Calculated properties

When Ba3ZrTi2O9 (P4mm) is calculated with r2SCAN, the average electron effective mass is 0.71 m0.
When rhombohedral Sn3Zr3N8 (R3) is calculated with PBE, the average electron effective mass is 0.29 m0.
When Li2GaAlO4 (C2/m) (+3% biaxial strain in the (010) plane, other dimensions held) is calculated with PBEsol, the average electron effective mass is 0.44 m0.
We ran r2SCAN+rVV10 on monoclinic TaInCl8 (P2) (remark: doubtful) and found that its average electron effective mass is 2.29 m0.
When rhombohedral In3AlCd2O8 (R-3m) is calculated with LDA, the average electron effective mass is 0.16 m0.
When monoclinic TiLa2MgO6 (P21/c) (at p = 12 GPa) is calculated with PBEsol, the average electron effective mass is 1.86 m0.
When monoclinic Mo3WS6Se2 (Cm) (at p = 3 GPa) is calculated with r2SCAN+D3(BJ) (remark: doubtful), the average electron effective mass is 0.53 m0.
When monoclinic CoIn2Na3O6 (C2/m) is calculated with PBEsol (remark: doubtful), the average electron effective mass is 4.03 m0.
We ran PBE on Zn3S2Se (P3m1) (-1.2% biaxial strain in the (11-20) plane) and found that its average electron effective mass is 0.14 m0.
We ran MS2 on rhombohedral Bi2Te3 (R-3m) ((0001) in-plane biaxial strain of -1.5%) and found that its average electron effective mass is 0.09 m0. Experimentally, unstrained Bi2Te3 (tetradymite, R-3m) has an electron mass of 0.58 m_e (density-of-states).
When tetragonal TiHfSr2O6 (I4/m) is calculated with PBEsol (remark: doubtful), the average electron effective mass is 0.77 m0.
We ran PBE on monoclinic ordered Ge0.5Si0.5O2 (C2) ((001) in-plane biaxial strain of +0.8%) and found that its average electron effective mass is 0.60 m0.
When monoclinic TiCl4 (P2/c) (lattice parameters set to HfCl4 values) is calculated with r2SCAN+D3(BJ) (remark: doubtful), the average electron effective mass is 5.46 m0.
When In2Al3As5 (R3m) (+3% biaxial strain in the (0001) plane, other dimensions held) is calculated with LAK, the average electron effective mass is 0.07 m0.
We ran PBEsol on trigonal SnHf2Cd3O9 (P3m1) (remark: doubtful: the gap is so narrow that the bands may be inverted) and found that its average electron effective mass is 0.20 m0.
We ran PBEsol on GdGaAl2O6 (Cm) and found that its average electron effective mass is 0.82 m0.
When SnGe4Si7 (Cm) (+0.75% uniaxial strain along [010]) is calculated with r2SCAN (remark: doubtful), the average electron effective mass is 0.29 m0.
When InGa3B4O12 (R32) is calculated with PBE, the average electron effective mass is 0.44 m0.
When trigonal ScBiAu2O4 (P-3m1) is calculated with r2SCAN, the average electron effective mass is 0.52 m0.
When monoclinic ZrSi3O8 (C2/m) is calculated with r2SCAN, the average electron effective mass is 1.30 m0.
We ran PBE on M'-type TaYO4 ((001) in-plane biaxial strain of -0.75%) and found that its average electron effective mass is 1.75 m0.
When cubic AlSb ((111) biaxial strain, ε_∥ = +2.4%, ε_⊥ = 0) is calculated with PBE+D3(BJ), the average electron effective mass is 0.16 m0. When unstrained AlSb (F-43m) is measured, the electron mass is 0.39 m_e (300 K).
When orthorhombic Zn4CdSSe4 (Imm2) is calculated with PBE, the average electron effective mass is 0.09 m0.
When Zn6GaAl3O12 (Cm) (-1% biaxial strain in the (001) plane) is calculated with r2SCAN, the average electron effective mass is 0.29 m0.
When monoclinic ordered Ga0.5Al1.5O3 (Cm) is calculated with PBE, the average electron effective mass is 0.36 m0.
When trigonal ZnS (P3m1) (ε_[0001] = -2.4%, uniaxial) is calculated with RPBE, the average electron effective mass is 0.20 m0. When unstrained ZnS (phase not stated) is measured, the electron mass is 0.28 m_e (300 K).
When monoclinic Mg2GeSnN4 (Pc) ((001) in-plane biaxial strain of -1%) is calculated with PBE+D3(BJ), the average electron effective mass is 0.20 m0.
When monoclinic Bi3Se4Br (C2/m) is calculated with PBEsol, the average electron effective mass is 0.39 m0.
We ran r2SCAN on cubic TiSiO4 (F-43m) (remark: doubtful) and found that its average electron effective mass is 3.85 m0.
When monoclinic ZnMgCaN2 (P2/c) is calculated with r2SCAN, the average electron effective mass is 0.20 m0.
When monoclinic VTi2HfO8 (Cm) is calculated with PBEsol (remark: doubtful: the gap is so narrow that the bands may be inverted), the average electron effective mass is 5.09 m0.
We ran PBE on tetragonal ordered Zr0.5Hf0.5O2 (P-4m2) and found that its average electron effective mass is 0.84 m0.